Computed values

With r2SCAN, against HSE06's band edges, we obtain for the point defect Ni_{i} in Mg2GaSbN4 (space group Pmn21, orthorhombic) a defect's donor level, below the conduction-band bottom of 0.66 eV and a defect's deepest level, from the nearer band edge of 1.10 eV.